Calculated properties

Calculations on Re₃Ni (P6₃/mmc) with PBEsol yield a ratio of the largest to the smallest principal resistivity of 1.26, a phonon-limited resistivity along the most conductive direction at 300 K of 7.71 μΩ-cm, a line resistivity at 8 nm linewidth and 300 K (square cross-section) of 15.1 μΩ-cm, a τ_Drude(300 K) of 17.9 fs, a ħω_p (PBEsol) of 5.54 eV and a ρ_ph(77 K) from Ziman's resistivity formula of 1.18 μΩ-cm. Calculations on CuZn₃ (P6₃/mmc) with PBEsol yield a ratio of the largest to the smallest principal resistivity of 1.05, a phonon-limited resistivity along the most conductive direction at 300 K of 3.49 μΩ-cm, a line resistivity at 8 nm linewidth and 300 K (square cross-section) of 11.3 μΩ-cm, a τ_Drude(300 K) of 16.1 fs, a ħω_p (PBEsol) of 9.20 eV and a ρ_ph(77 K) from Ziman's resistivity formula of 0.60 μΩ-cm. Calculations on titanium tin carbide MAX phase (P6₃/mmc) with PBEsol yield a ratio of the largest to the smallest principal resistivity of 2.28, a phonon-limited resistivity along the most conductive direction at 300 K of 10.78 μΩ-cm, a line resistivity at 8 nm linewidth and 300 K (square cross-section) of 20.7 μΩ-cm, a τ_Drude(300 K) of 18.1 fs, a ħω_p (PBEsol) of 4.52 eV and a ρ_ph(77 K) from Ziman's resistivity formula of 1.30 μΩ-cm.